Calculated properties

We ran DFT-LDA on TiWRe2 (Fm-3m) and found that its calculated density is 17.16 g/cm^3, its energy relative to competing phases is -55 meV per atom and its D(EF) is 0.31 per eV per atom.